Calculated properties

Task: estimate the GGA-PBEsol result for a neutral vacant tantalum site in orthorhombic Ta2O5 (Cmmm) (28 atoms per supercell) (remark: doubtful: the moment doesn't fit the electron count, so bands are partly filled on this k-mesh).
Answer: calculated largest gap near E_F 1.298 eV and calculated energy gap between occupied and unoccupied states 0.000 eV
In experiments on Ta2O5 (phase not stated), the band gap is 4.0 eV (n-type).